Calculated properties

When the thallium gallium aluminum arsenide Tl2Ga2AlAs5 (R3m) is calculated with PET-OMAD-S (machine-learned potential) (remark: without LO-TO splitting), the highest-frequency Γ mode without LO–TO splitting is 348 1/cm.
We ran r2SCAN+SOC on the yttrium bismuth oxide Y6BiO12 (R-3) (under uniaxial strain of -2.4% in the [0001] direction, other dimensions fixed) and found that its computed energy gap is 0.0 eV.
When SrMg4Sc (F-43m) (+2.4% uniaxial strain along [110]) is calculated with r2SCAN+D3(BJ), the mean atomic volume is 27 A^3/atom.
When Bi2O2Se (I4/mmm) (-0.5% uniaxial strain along [100]) is calculated with GGA-PBEsol (remark: without LO-TO splitting), the highest-frequency Γ mode without LO–TO splitting is 433 1/cm.
We ran GGA-PBEsol on MoMn2Pt intermetallic (C2/m) and found that its DOS within ~0.4 eV of EF is 0.912 states/eV per atom, its spin polarisation in the vicinity of the Fermi level is -22.70 % and its highest spin moment of any atom is 1.199 Bohr magnetons.
We ran GGA-PBEsol on AuPO4 (I-4) and found that its static dielectric constant κ is 7.
When ordered Hf0.5Zr1.5Zn (P4mm) is calculated with PET-OMat-S (machine-learned potential), the second-order elastic constant C44 is 66.15 GPa, the isotropic Poisson ratio (VRH) is 0.317, the longitudinal acoustic velocity (polycrystalline average) is 4.308 km/s, the polycrystalline shear wave velocity is 2.229 km/s and the θD^el is 272.1 K.
We ran HSE on the tungsten aluminum boride W8Al3B (P422) (remark: without LO-TO splitting) and found that its highest-frequency Γ mode without LO–TO splitting is 578 1/cm.
When the zirconium titanium platinum silicide ZrTi2Pt3Si3 (P3m1) (+2% biaxial strain in (0001), no Poisson relaxation) is calculated with r²SCAN, the lowest zone-center optical phonon frequency (negative if imaginary) is 72.24 1/cm, the average high-frequency dielectric constant is 16.39 and the mean long-wavelength refractive index is 4.048.
When PbS2 (I4/mcm) is calculated with r²SCAN, the unit cell dimension a is 6.153 Å, the length of lattice vector c is 7.553 Å, the ρ is 6.303 g/cc and the mean nearest-neighbor separation is 2.418 Å.
When the lithium zinc gallium sulfide LiZn2GaS4 (I-42m) is calculated with optB88-vdW, the lowest zone-center optical phonon frequency (negative if imaginary) is 96.22 1/cm.
We ran HSE on ordered PbSe0.8Te0.2 (C2/m) (under uniaxial strain of -0.75% in the [001] direction) (remark: without LO-TO splitting) and found that its highest-frequency Γ mode without LO–TO splitting is 135 1/cm.